{"formula": "gaseous WOI", "case": "name: iodooxotungsten", "xc": "CCSD(T)//ωB97X-D3(BJ)", "remark": "not checked against measurements; a ground state's spin is unsure; probably a little low, as the bonds to iodine come out too short", "vertical photodetachment energy of the anion [eV]": 1.96}
{"formula": "gaseous Ta(O)Me", "case": "name: methyloxotantalum", "xc": "r2SCAN-D4//ωB97X-D3(BJ)", "remark": "not checked against measurements; lacks the spin-orbit correction", "vertical photodetachment energy of the anion [eV]": 1.17}